Computed values

| Crystal | Symmetry | System | Theory | Remark | Result |
|---|---|---|---|---|---|
| NbMoSe4 | No. 187 | neutral Nb on the Mo site (NbMo), 24-atom cell, from the pure elements | SevenNet-l3i5 (machine-learned potential) | doubtful: it includes the strain energy of another functional's geometry | ΔEf -0.42 eV |
| Ti3CN2 | I4/mmm | neutral Ti vacancy (next to 4 C and 2 N), 30-atom cell, from the pure elements | SevenNet-l3i5 (machine-learned potential) | - | ΔEf 5.54 eV |
| (110) FePtNi2 surface | No. 47 | 8.4 Å film | PBEsol | - | average distance from each atom to its closest neighbor 2.478 Å; film thickness measured between the outermost atomic centers 6.354 Å; shortest interatomic distance 2.442 Å |
| BaSrScTaO6 | No. 216 | - | LDA | - | bulk modulus K 179 GPa |
| NbTi3C4 | Pmmm | - | PBE | - | D(E) averaged from about 0.4 eV below to about 0.4 eV above EF 0.241 states/eV per atom |
| (0001) VAlO3 surface | No. 148 | 13.6 Å film | PBE | - | calculated band-gap energy 0.00 eV |
| BaPtP | No. 198 | neutral vacant Ba site (VBa), 24-atom cell | LDA | - | D(E) averaged from about 0.4 eV below to about 0.4 eV above EF 0.384 states/eV per atom |
| (010) Cd2HgSTe2 surface | No. 44 | 6.7 Å film | PBE0@PBE | - | CBM depth below vacuum 3.62 eV |
| (010) GeSi2N4 surface | No. 11 | 7.4 Å film | CHGNet 0.3.0 (machine-learned potential) | - | surface energy per unit area 1.90 J/m^2 |
| MgHgCd2Te4 | No. 82 | - | r2SCAN | - | hole effective mass mh* harmonically averaged over directions 0.229 m_e |
| In3Se2S | No. 8 | - | vdW-DF2 | - | hole effective mass mh* harmonically averaged over directions 0.125 m_e |
| (010) ScAlN2 surface | No. 12 | 7.6 Å film | PBEsol | - | CBM depth below vacuum 3.19 eV |
| AlBN2 | No. 160 | neutral vacant N site (VN) (next to 1 B), 28-atom cell | PBE | - | maximum host-atom displacement 0.252 Å |
| InGa4YN6 | No. 156 | As atom occupying a N lattice site (AsN) (site 3 of 6), 1 in 18 | PBE0@PBE | - | calculated largest eigenvalue gap in the neighborhood of the Fermi level 2.503 eV; calculated HOMO-LUMO gap 2.503 eV |
| AlIn3Ga2Sb6 | No. 1 | - | PET-OMAD-S (machine-learned potential) | - | polycrystalline shear modulus in the Voigt-Reuss-Hill approximation 21.11 GPa; Young's modulus E in the Hill approximation 54.71 GPa; frequency of the highest optical mode at Γ in the computed cell 289.7 1/cm; formation energy referenced to the Cc phases of In2GaSb3 and Al2GaSb3 2.628 meV per atom; Hill-averaged Poisson ratio 0.296; hardness (Vickers, empirical estimate) 3.188 GPa |
| (001) rock-salt lead monoselenide surface | - | 15.3 Å film | PBEsol | - | average distance from each atom to its closest neighbor 2.933 Å; film thickness measured between the outermost atomic centers 12.08 Å; shortest interatomic distance 2.883 Å |
| Ga2Al2SbAs3 | No. 5 | Si atom occupying an Al lattice site (SiAl) (next to 4 As), 1 in 12 | PBEsol | - | cell length a 8.172 Å; length of lattice vector b 11.59 Å; c 4.101 Å; average distance from the dopant site to its 4 nearest neighbors 2.452 Å; lattice volume change on a per-atom basis 0.160 % |
| Ge5Si | No. 8 | neutral vacant Si site (VSi), under +1% of biaxial strain in the (001) plane, 30-atom cell | PBE | - | calculated HOMO-LUMO gap 0.000 eV |
| VAsBr | No. 156 | freestanding sheet, 3 layers | LDA | - | D(E) averaged from about 0.2 eV below to about 0.2 eV above EF 1.004 states/eV per atom; spin polarisation near the Fermi level 2.39 %; maximum local spin moment 0.134 Bohr magnetons |
| (110) CuZr2 surface | No. 12 | 9.0 Å film | PBEsol | - | surface energy per unit area 1.91 J/m^2 |
| Ni2PAs | No. 187 | - | PET-OMat-S (machine-learned potential) | - | polycrystalline shear modulus in the Voigt-Reuss-Hill approximation 48.26 GPa; Young's modulus E in the Hill approximation 130.8 GPa; elastic modulus C11 208.8 GPa; elastic modulus C12 134.2 GPa; elastic modulus C13 107.8 GPa; elastic modulus C33 231.5 GPa |
| ScZnAlO4 | No. 160 | - | PBE | - | calculated band-gap energy 2.56 eV |
| RuRhAl2 | No. 123 | - | r2SCAN | - | calculated band-gap energy 0.00 eV |
| TaSTe | I-4m2 | neutral Ta vacancy, 24-atom cell, from the pure elements | PET-OMat-S (machine-learned potential) | - | ΔEf 2.41 eV |